According to r2SCAN, a (10-11) slab of Hf<sub>2</sub>CN<sub>4</sub> (P-3m1) (5.7 Å film) has a γ<sub>surf</sub> of 1.0 J m-2. At the rev-vdW-DF2 level, a (101) slab of ZnSc<sub>4</sub> (I4/mmm) (9.6 Å film) shows a mean density of states in a window of roughly ±0.2 eV centred on E<sub>F</sub> of 1.568 states/eV per atom. According to r2SCAN+SOC, La<sub>Pd</sub>[0] (site 1 of 3) in Pd<sub>5</sub>PtLa<sub>2</sub> (Pbam) (32-atom cell) has a mean density of states in a window of roughly ±0.4 eV centred on E<sub>F</sub> of 0.264 states/eV per atom. According to LDA, a (110) slab of Cr<sub>5</sub>Mo<sub>4</sub> (I4/mmm) (12.6 Å film) has a work function Φ of 4.5 eV. According to HSE06, a (100) slab of Zn<sub>2</sub>SrGe<sub>2</sub> (P4/nmm) (8.7 Å film) (remark: doubtful: it includes the strain energy of another functional's geometry) has a γ<sub>surf</sub> of 0.8 J m-2. At the HSE06 level, a (001) slab of AlPtSc (Pnma) (3.8 Å film) shows a calculated energy band gap of 0.0 eV. According to HSE06, MgCN<sub>2</sub> (R-3m) has a m<sub>h</sub>* (harmonic average over directions) of 1.116 m_0. According to r2SCAN, Re<sub>W</sub> in WCaO<sub>4</sub> (C2/c) (1 in 4) has a cell spin magnetic moment of 1 μB.